Calculated properties

Task: estimate the HSE06 result for the point defect K_{Ra} in OsYRa2O6 (space group Fm-3m, #225) (1 of 8 replaced) (remark: not the ground state; doubtful: it includes the strain energy of another functional's geometry).
Answer: substitution energy 3.66 eV

Q: What does PBEsol give for PtLaGe3 (space group P2/m, #10)?
A: The formation energy is -0.75 eV/atom.

Task: estimate the r2SCAN result for the point defect Vac_{In}⁰ (site 2 of 6) in GaIn6Sb7 (space group P1, #1) (supercell size: 28 atoms, reference: pure elements).
Answer: formation energy 2.75 eV

Q: What does PBEsol+DMFT give for CrRb3H6(110) surface (space group Fm-3m, #225) (12.3 Å thick film)?
A: The largest lasting moment of a d shell in the paramagnet is 3.320 μB and the largest instantaneous moment of a d shell is 3.495 μB.

Task: estimate the r2SCAN result for Ni3Pt3Mo(0001) surface (space group P6_3/m, #176) (8.6 Å thick film).
Answer: surface energy 1.94 J/m2

Q: What does r²SCAN+SOC give for a neutral Sn vacancy (8-fold site) in Hf5Sn4 (space group P63/mcm) (36-atom cell, Hf-rich) (remark: doubtful: it includes the strain energy of another functional's geometry)?
A: The formation energy is -0.22 eV.

Task: estimate the PBEsol result for the point defect P_{Mo}⁰ (next to 5 As and 3 P) in Mo4P3As5 (space group Cm, #8) (supercell size: 36 atoms, reference: pure elements).
Answer: formation energy 2.93 eV

Task: estimate the r2SCAN result for As substituting for P (3-fold site) in Ba3Cu4P4 (space group P-3m1) (1 in 12).
Answer: lattice constant a 4.100 Å, lattice constant c 16.69 Å, mean distance from the doped site to its 3 nearest neighbours 2.450 Å and change in volume per atom 0.810 %

Q: What does r²SCAN+rVV10 give for the point defect Vac_{Zn}⁰ (site 3 of 3) in Zn6Fe6Hf (space group C2/m, #12) (26-site supercell)?
A: The density of states within about 0.4 eV of the Fermi level is 0.611 states/eV per atom, the spin polarisation near the Fermi level is -34.05 %, the net spin moment of the cell is 27.31 μB and the largest spin moment on one atom is 2.739 μB.

Q: What does PBEsol give for Ni4Pt2Co(100) surface (space group C2/m, #12) (8.4 Å thick film)?
A: The mean distance to the nearest neighbour is 2.466 Å, the distance between the film's outermost nuclei is 7.646 Å and the shortest distance between two atoms is 2.438 Å.

Q: What does PBEsol give for Y6Cu2ZnAg3 (space group I4mm)?
A: The volume is 21.8 Å³/atom.

Q: What does TM give for In5NAs2Sb2 (space group Cm)?
A: The density of states within about 0.4 eV of the Fermi level is 0.120 states/eV per atom.

Q: What does r2SCAN give for a (110) film of LaPt (about 13 Å thick, with Sc for the outermost La)?
A: The work function is 3.93 eV.

Task: estimate the r²SCAN+rVV10 result for SnNiRhLaAs(100) surface (space group P4/nmm, #129) (6.4 Å thick film).
Answer: density of states within about 0.2 eV of the Fermi level 0.860 states/eV per atom

Task: estimate the HSEsol result for the (101) surface of Au8Al (space group I4/mmm) (14.4 Å film).
Answer: computed band gap 0.00 eV

Task: estimate the rev-vdW-DF2 result for the (10-10) surface of SnTe2 (space group P-3m1) (11.1 Å film).
Answer: surface energy 0.44 J/m2

Task: estimate the r2SCAN result for TlLuPo2(11-20) surface (space group R-3m, #166) (6.6 Å thick film).
Answer: surface energy 0.53 J/m2

Task: estimate the PET-OMat-S (machine-learned potential) result for CrW(110) surface (space group Pm-3m, #221) (6.4 Å thick film).
Answer: surface energy 3.26 J/m2

Q: What does r²SCAN-L give for Y3AsS2 (space group P-3m1, #164) (remark: doubtful: it includes the strain energy of another functional's geometry)?
A: The formation energy is -2.04 eV/atom.

Task: estimate the HSE06 result for strontium hexafluorogermanate(11-20) surface (space group R-3m, #166) (3.6 Å thick film).
Answer: ionization potential 10.72 eV

Q: What does LDA give for AgBa(010) surface (space group Pnma, #62) (9.7 Å thick film) (remark: doubtful: it includes the strain energy of another functional's geometry)?
A: The surface energy is 0.59 J/m2.

Task: estimate the rSCAN result for AuBa2P (space group I4/mmm, #139).
Answer: computed band gap 0.88 eV

Q: What does rMGGAC give for a freestanding sheet of Pt4S3Se3Te2 (space group Cm, #8) (N = 2 layers) (remark: doubtful)?
A: The ionization potential is 5.60 eV.

Task: estimate the PBEsol result for MnRh2Se6 (space group P-1, #2).
Answer: volume 18.3 Å³/atom

Q: What does r2SCAN give for CdCs2AsH (space group P2_1/m, #11)?
A: The lattice constant a is 7.808 Å, the lattice constant b is 4.521 Å, the lattice constant c is 10.49 Å, the density is 4.322 g/cm³, the mean distance to the nearest neighbour is 2.568 Å and the β of the conventional cell is 109.6 °.

Q: What does r2SCAN give for L12 NiFe3?
A: The density of states within about 0.2 eV of the Fermi level is 0.959 states/eV per atom, the mean Fermi velocity is 3.054 10⁵ m/s, the spin polarisation near the Fermi level is -74.20 % and the largest spin moment on one atom is 2.719 μB.

Task: estimate the r2SCAN result for the point defect Sb_{Sn} in SnGa3Co4 (space group R-3m, #166) (1 of 4 replaced).
Answer: density of states within about 0.4 eV of the Fermi level 0.392 states/eV per atom, spin polarisation near the Fermi level 12.28 % and largest spin moment on one atom 0.821 μB

Q: What does r2SCAN give for the (100) surface of Ti2Ga3 (space group P4/m) (15.5 Å film)?
A: The density of states within about 0.2 eV of the Fermi level is 0.560 states/eV per atom.

Task: estimate the HSE06 result for CdIn5Ga2As6Sb2 (space group Cm) (far pair).
Answer: computed gap between filled and empty levels 0.000 eV

Task: estimate the r2SCAN result for Au2Sr2Sb(100) surface (space group Immm, #71) (11.4 Å thick film).
Answer: mean distance to the nearest neighbour 2.963 Å, distance between the film's outermost nuclei 9.415 Å and shortest distance between two atoms 2.701 Å

Q: What does optB88-vdW give for AgYCa2(110) surface (space group P4mm, #99) (5.2 Å thick film)?
A: The density of states within about 0.2 eV of the Fermi level is 1.020 states/eV per atom.

Q: What does PBEsol give for Ga5P4Sb(100) surface (space group I-4, #82) (17.6 Å thick film)?
A: The ionization potential is 4.78 eV.